DFT results

Ni2Al3 (#164), F interstitial (F_i), displacing one Ni atom from its lattice site / PBEsol (remark: not checked against measurements; a lower pair with a displaced host atom isn't counted) / relative formation energy of F (most stable site = 0) under extreme Ni-rich conditions, at which a native defect forms at no energy cost 0.00 eV / relative formation energy of F (most stable site = 0) under extreme Al-rich conditions, at which a native defect forms at no energy cost 0.65 eV / relative formation energy of F (most stable site = 0) at chemical potentials midway between the two limits 0.19 eV